Formula & Theory & Valence band offset of the film with respect to the substrate [eV] & Conduction band offset of the film with respect to the substrate [eV] \\
\hline
AlAs(111)A [F$\bar{4}$3m] on a CdCl$_2$(0001) [R$\bar{3}$m] substrate & r2SCAN+rVV10 with HSE06 band edges & 4.30 & 1.42 \\
P21/c Ag2SiS3(001) on F-43m ScAuSn(100) & r2SCAN+rVV10 with HSE06 band edges & -2.21 & 0.14 \\
P63/mmc InSe(0001) on Pmc21 ScAlN2(010) [wurtzite (10-10)] & r2SCAN+rVV10 with HSE06 band edges & -0.49 & -3.58 \\
P42/mnm MgF2(110) on Pm-3m LaAlO3(110) & r2SCAN+rVV10 with HSE06 band edges & -3.05 & 1.72 \\